Computed values

CoRh8 [I4/mmm] by r2SCAN -> incompressibility 267 GPa
rhombohedral SrPt3 [R-3m] by r2SCAN -> incompressibility 150 GPa
orthorhombic BaGa2Sb2 [Pnma] by r2SCAN+rVV10 -> incompressibility 43 GPa
orthorhombic Ta5WAs2 [Immm] by r2SCAN -> incompressibility 198 GPa